compound	space group	case	functional	remark	result	experiment
Ti3AgS6	P-31c	neutral Ag-on-Ti antisite (site 1 of 2), 40-atom cell, from the pure elements	BEEF-vdW	doubtful: it includes the strain energy of another functional's geometry	formation energy 5.37 eV	-
tetragonal rutile O2Sn	-	Sn-site Rh, on 1 of 16 sublattice sites	LDA	-	theoretical energy gap between occupied and unoccupied states 0.068 eV	-
CuSO4	P21/m	-	optB86b-vdW+SOC	not the ground state	largest atomic spin magnetic moment 0.582 μB; maximum absolute local orbital moment 0.060 μB	CuSO4 (Pnma): ordered moment 0.83 μB (for Cu, 4.2 K)
CdPb5S6	P-3m1, No. 164	(10-10) surface, 3.6 Å thick film	HSE06	-	theoretical lowest direct bandgap 1.793 eV	-
CoRhRu	P3m1, No. 156	-	PBEsol	-	a 2.625 Å; unit-cell parameter c 6.311 Å	-
HfSn4Ti6	R-3m, No. 166	(10-11) surface, 14.3 Å thick film	r²SCAN	-	electronic density of states near the Fermi level (within about 0.2 eV) 0.963 states/eV per atom	-
K2O4U	Cmmm, No. 65	U-site Nb, 12.5% Nb doping	r²SCAN	-	net spin magnetic moment per cell 1 μB; largest atomic spin magnetic moment 0.206 μB	-
Bi2Li3Sm	P-3m1, No. 164	(11-20) surface, 4.7 Å thick film	PBEsol	-	vacuum work function 3.74 eV	-
wurtzite MnTe	P63mc, No. 186	(11-20) surface, 4.4 Å thick film	optB86b-vdW	not the ground state	net magnetization 2.50 μB per atom	-
C4HgMnN4Se4	I-4, No. 82	C-site Ga, on 1 of 8 sublattice sites	HSE06	-	theoretical energy gap between occupied and unoccupied states 1.589 eV; net spin magnetic moment per cell 7 μB; largest atomic spin magnetic moment 4.440 μB	-
CaLaPt4	F-43m	Au substituting for Pt, 1 in 16	optB88-vdW	-	electronic density of states near the Fermi level (within about 0.4 eV) 0.556 states/eV per atom	-
BaCa2Sn	Cmcm, No. 63	(001) surface, 9.0 Å thick film	HSE06	-	vacuum work function 2.43 eV	-